First-principles data

formula	system	theory	remark	result
adsorbed AlHCl on Al-terminated Al3Ti(110)	-	r2SCAN+rVV10//rev-vdW-DF2	the same calculation in rev-vdW-DF2 missed its lab check	formation energy (against Al(s) and HCl(g)) -2.00 eV
F on O's site in amorphous In-Ga-Zn oxide (In:Ga:Zn = 3:1:2)	at an O site originally bonded to Ga at 1.88 Å, Zn at 2.01 Å, In at 2.10 Å, In at 2.16 Å, Fermi level at the conduction band minimum, against ½F2 and ½O2	HSE06 (relaxed in HSE06)	a learned potential made the glass; not checked against measurements; one site in one model; may include the glass's own relaxation	formation energy (charge +1) -0.77 eV
cyclo[CH2CH2CHCHCH](ads) on Mo(111)	-	optB88-vdW//rev-vdW-DF2	the same calculation in rev-vdW-DF2 missed its lab check	formation energy (against CH4(g) and H2(g)) 3.52 eV
CHCHCH on the (111) surface of copper	-	rev-vdW-DF2	this method missed its lab check	formation energy (against CH4(g) and H2(g)) 4.49 eV
cyclo[C(C)CCCHCHCH](ads) on Ru(10-15)	-	optB88-vdW//rev-vdW-DF2	the same calculation in rev-vdW-DF2 missed its lab check	formation energy (against CH4(g) and H2(g)) 6.84 eV
P2 adsorbate on Al-terminated γ-TiAl (110)	-	r2SCAN+rVV10//rev-vdW-DF2	the same calculation in rev-vdW-DF2 missed its lab check; the slab's lower magnetic state isn't used	formation energy (against PH3(g) and H2(g)) -3.17 eV
Ir(CO) adsorbed on Ir(111) precovered with 5.8 CO per nm²	1.03 nm² cell	RPBE//rev-vdW-DF2	the same calculation in rev-vdW-DF2 missed its lab check on clean surfaces	formation energy (against Ir(s), CH4(g), H2O(g) and H2(g)) 2.86 eV; change in adsorption energy from the clean surface (positive if weaker) 0.48 eV
CHCHCHCC/β-Mo2N(001) (mixed Mo/N termination)	-	RPBE//rev-vdW-DF2	the same calculation in rev-vdW-DF2 missed its lab check	formation energy (against CH4(g) and H2(g)) 6.36 eV
F_O defect in a-In-Ga-Zn-O with a cation ratio of In:Ga:Zn = 2:2:1	O position, pre-defect bond distances (Å): 1.93 (Ga), 2.09 (In), 2.15 (Zn), 2.15 (In), EC − EF = 0, ref. ½F2 and ½O2	HSE06	a learned potential made the glass; not checked against measurements; one site in one model; includes a lasting rearrangement of the glass	formation energy (charge -1) 0.36 eV
CHCHCHCHCHC/t-MoSi2(112) (Si-terminated)	-	RPBE//rev-vdW-DF2	the same calculation in rev-vdW-DF2 missed its lab check	formation energy (against CH4(g) and H2(g)) 8.11 eV
cyclo[CCCHCHCHCHCHCH] adsorbed on Si-terminated IrSi(011) (axes b < a < c)	-	rev-vdW-DF2	this method missed its lab check	formation energy (against CH4(g) and H2(g)) 9.63 eV
SiCl2CH3/CoSi(100) with mixed Co/Si termination	-	optB88-vdW//rev-vdW-DF2	the same calculation in rev-vdW-DF2 missed its lab check	formation energy (against CH4(g), SiH4(g), HCl(g) and H2(g)) -2.92 eV
hydrogen interstitial (H_i) in amorphous In-Zn oxide with In:Zn = 1:2	mean over sites, Fermi level at the conduction band minimum, against ½H2	HSE06 (relaxed in HSE06)	a learned potential made the glass; not checked against measurements	formation energy (charge +1) -0.94 eV
cyclo[CCH2CH2CHCHCHCH2CH] adsorbed on Rh(211)	-	RPBE//rev-vdW-DF2	the same calculation in rev-vdW-DF2 missed its lab check	formation energy (against CH4(g) and H2(g)) 9.06 eV
CH3N(CH2)CCH2 adsorbed on Si-terminated NiSi2(111)	-	RPBE//rev-vdW-DF2	the same calculation in rev-vdW-DF2 missed its lab check	formation energy (against CH4(g), NH3(g) and H2(g)) 5.69 eV
molecule of O2 occupying an interstice in an amorphous oxide of Ga and Zn in the atomic ratio 2:1	adjacent to a void, where the 0 charge state is a spin-triplet O2 molecule with one O coordinated to Zn at 2.34 Å and the other to no cation, EF at the conduction band edge, with respect to gaseous O2	r²SCAN	a learned potential made the glass; not checked against measurements, and a related check on crystals missed; without dispersion; one site in one model	formation energy (charge -1) -0.12 eV; formation energy (charge -2) -0.63 eV
NiCp adsorbed on Ni-terminated δ-Ni2Si(100) (axes b < a < c)	-	optB88-vdW//rev-vdW-DF2	the same calculation in rev-vdW-DF2 missed its lab check	formation energy (against Ni(s), CH4(g) and H2(g)) 4.26 eV
intact N2 molecule in the interstitial space of amorphous In–Ga–Zn oxide (In/Ga/Zn = 1/1/2)	averaged over sites bordering voids, Fermi level at the bottom of the conduction band, N2 gas as reference	HISS	a learned potential made the glass; not checked against measurements; without dispersion	formation energy (charge 0) 0.98 eV
O vacancy near the interface of amorphous HfO2 on monolayer WSe2	in a-HfO2, 3.5 Å from interface 2, site bonded to 4 Hf, EF at the monolayer WSe2 VBM, referenced to molecular O2	r2SCAN+rVV10	one site in one model; a lower structure may be missing; not checked against measurements	formation energy (charge +2) 2.82 eV
nitrogen substituting for oxygen in amorphous InGaZnO4 generated with a cooling rate of 270 K/ps	in place of O that was bonded to Ga at 1.87 and 1.92 Å, In at 2.18 Å and Zn at 2.22 Å, Fermi energy at the conduction band edge, with respect to ½N2 and ½O2	HISS	a learned potential made the glass; not checked against measurements, and a related check on crystals missed; one site in one model; may include the glass's own relaxation	formation energy (charge +1) 6.29 eV; formation energy (charge -1) 3.65 eV
interstitial H atom near the interface of Al2O3 with Al0.25Ga0.75N(0001)	5.0 Å into the Al0.25Ga0.75N from interface 2, the N face, (000-1), of Al0.25Ga0.75N against Al2O3, bonded to 1 Ga + 1 N at charge +1, bonded to 1 Al + 2 Ga at charge -1, Fermi level at the VBM of Al0.25Ga0.75N, against H2 molecules	r²SCAN	one site in one model; not checked against measurements	formation energy (charge +1) -0.19 eV; formation energy (charge 0) 2.88 eV; formation energy (charge -1) 4.41 eV
intact O2 molecule in the interstitial space of amorphous In–Ga–Zn oxide (In/Ga/Zn = 2/1/2)	adjacent to a void, where the 0 charge state is a spin-triplet O2 molecule with one O coordinated to Zn at 2.36 Å and the other to no cation, EF at the conduction band edge, with respect to gaseous O2	HSE06	a learned potential made the glass; not checked against measurements, and a related check on crystals missed; without dispersion; one site in one model	formation energy (charge 0) 1.39 eV; formation energy (charge -1) 1.02 eV; formation energy (charge -2) 0.84 eV
intact N2 molecule in the interstitial space of amorphous In–Ga–Zn oxide (In/Ga/Zn = 2/3/1)	void-adjacent site where it sits as molecular N2 in charge state 0, one N bonded to In at 2.53 Å and the other to no metal, EF at the CBM, relative to N2 gas	r²SCAN	a learned potential made the glass; not checked against measurements; without dispersion; one site in one model	formation energy (charge 0) 1.21 eV
O vacancy near the interface of HfO2/SiO2 on Si(110)	3.5 Å into the amorphous HfO2 from interface 2, the first interface of SiO2 with HfO2, at a site bonded to 3 Hf, Fermi level at the VBM of Si, against O2 molecules	r²SCAN	one site in one model; the defect moves or rebonds away from this site; not checked against measurements	formation energy (charge +1) 5.05 eV
Al(EtCp)(CH3) adsorbed on Al/Ir-terminated IrAl(110)	-	rev-vdW-DF2	this method missed its lab check	formation energy (against Al(s), CH4(g) and H2(g)) 4.33 eV
CH3N adsorbed on Al/Rh-terminated RhAl(110)	-	r2SCAN+rVV10//rev-vdW-DF2	the same calculation in rev-vdW-DF2 missed its lab check	formation energy (against CH4(g), NH3(g) and H2(g)) 0.77 eV
interstitially incorporated N2 molecule in amorphous-phase In2O3	at the edge of a void, where it stays intact as N2 at net charge 0, neither N attached to a metal, electron chemical potential at the CBM, N2 gas reservoir	HISS	a learned potential made the glass; not checked against measurements; without dispersion; one site in one model	formation energy (charge 0) 1.49 eV
Hf(HN(CH3)2)(NH2)Cp adsorbed on Hf/N-terminated HfN(100)	-	optB88-vdW//rev-vdW-DF2	the same calculation in rev-vdW-DF2 missed its lab check; the program warned about an electronic state	formation energy (against Hf(s), CH4(g), NH3(g) and H2(g)) 3.99 eV
CHCCH adsorbed on the N-terminated (10-11) surface of ε-TaN	-	RPBE//rev-vdW-DF2	the same calculation in rev-vdW-DF2 missed its lab check	formation energy (against CH4(g) and H2(g)) 3.64 eV
CHCCHCHCC adsorbed at the (011) face of PtSi with Si termination (axis convention b < a < c)	-	rev-vdW-DF2	this method missed its lab check	formation energy (against CH4(g) and H2(g)) 8.49 eV
Si-terminated C49-TiSi2(021) slab (cell edges a < c < b) with adsorbed CH2CHC	-	rev-vdW-DF2	this method missed its lab check	formation energy (against CH4(g) and H2(g)) 2.86 eV
TiF2/TiN(100) with mixed N/Ti termination	-	optB88-vdW//rev-vdW-DF2	the same calculation in rev-vdW-DF2 missed its lab check	formation energy (against Ti(s), HF(g) and H2(g)) -4.01 eV